DFT results

We ran r2SCAN+U on the (10-14) face of BaCe(CO3)2F (space group R-3m) (O-terminated, with 2 O (out of CO2), half a layer of C, C (out of CO2), 2 O, F and O beneath) and found that its out-of-plane displacement of outer oxygen atoms (positive away from the slab centre) is -1.45 Å.

We ran r2SCAN with HSE06 band edges on the point defect Ce_{Lu} in C-type lutetium oxide (8a (0, 0, 0), allowed μi giving the lowest defect ΔHf) and found that its formation energy with the Fermi level at midgap is -0.34 eV.

We ran DD-RSH-CAM on the point defect Rb_{Sr} in Rb2SrThS4 (space group P2/m) (remark: further charges may be stable) and found that its (+1/-1) charge transition level above the VBM is 1.03 eV and its (+1/-1) charge transition level below the CBM is 3.01 eV.

We ran r2SCAN with HSE06 band edges on the point defect Si_{i} in BaSi7N10 (space group Pc) (in the growth limit that most favours this defect) (remark: further charges may be stable) and found that its formation energy with the Fermi level at midgap is 4.92 eV.

When the (Al_{Si}–Be_{Si}) defect complex in 4H-silicon carbide is calculated with DFT-HSE06, the complex binding energy for EF at the VBM (energy cost of separating the pair) is 0.21 eV, the complex binding energy for EF at midgap (energy cost of separating the pair) is -0.83 eV, the complex binding energy for EF at the CBM (energy cost of separating the pair) is -0.95 eV and the complex binding energy for neutral defects (energy cost of separating the pair) is 0.21 eV.

When interstitial H next to interstitial H in HfZrO4 (space group Pc) (an ordered alloy) is calculated with DFT-HSE06, the metastable (+2/+1) charge transition level above the VBM is 5.27 eV, the metastable (+2/+1) charge transition level below the CBM is 0.32 eV, the metastable (+1/0) charge transition level above the VBM is 2.34 eV, the metastable (+1/0) charge transition level below the CBM is 3.24 eV, the metastable (0/-1) charge transition level above the VBM is 5.19 eV and the metastable (0/-1) charge transition level below the CBM is 0.40 eV.

We ran DFT-r2SCAN on the (110) face of Ca3Ir4Ge4 (space group I-43m) (Ir-terminated, with Ge beneath) and found that its electron work function is 4.0 eV.

When the point defect P_{S} in Bi4Cu4S9 (space group Pnma) (Wyckoff 4c, x = 0.19, y = 0.25, z = 0.25, in the chemical potential limit that most favors the defect) is calculated with r2SCAN with HSE06 band edges (remark: further charges may be stable), the formation energy with the Fermi level at midgap is 0.94 eV.

We ran DFT-r2SCAN on the point defect V_{Pd}^× in PdAsS (space group P2_13) (in the palladium-rich limit) and found that its defect formation energy is 1.8 eV.

We ran r2SCAN with HSE06 band edges on the point defect Te_{As} in Ca5Ga2As6 (space group Pbam) (Wyck. 4h, x/a = 0.16, y/b = 0.1, z/c = 0.5) and found that its (+1/0) charge transition level above the VBM is 0.53 eV, its (+1/0) charge transition level below the CBM is 0.18 eV, its (0/-1) charge transition level above the VBM is 0.56 eV and its (0/-1) charge transition level below the CBM is 0.14 eV.

When the (110) face of AgSbO(SeO3)2 (space group Cmcm) (O-terminated, with half a layer of Ag, Se and 3 O beneath) is calculated with r2SCAN+rVV10, the tensile surface stress τ averaged over in-plane directions is -0.1 N/m.

We ran r2SCAN+rVV10 on AgPb4O4Cl (space group P4/n) and found that its calculated minimum direct band gap is 2.88 eV and its calculated band-gap energy (incl. SOC) is 2.39 eV.